First-principles data

[a learned potential, on a structure that the potential relaxed and DFT didn't] Sr3B14F6 (Cmcm): volume after relaxation with a machine-learning interatomic potential instead of DFT = 10.94 Å³/atom, formation energy from a machine-learning potential on its own relaxed structure without DFT relaxation = -1.485 eV atom⁻¹, energy relative to competing phases from a machine-learning potential, on a geometry optimized with the potential but not with DFT = 184 meV/atom
[PBEsol+DMFT at 600 K, paramagnetic] lutetium nickel oxide LuNiO2 (P21/m), double counting: following, bands: pbesol, kelvin: 600: paramagnetic DFT+DMFT gap = 1.4 eV, DMFT long-time local moment along one axis in the paramagnetic state, maximum over sites = 0.99 Bohr magnetons, maximum DMFT instantaneous local moment √⟨m_z²⟩ = 1.12 Bohr magnetons